Sc3Al2N5 in Immm, (010) surface, 4.4 Å film by DFT (PBE) => surface energy 0.9 J/m²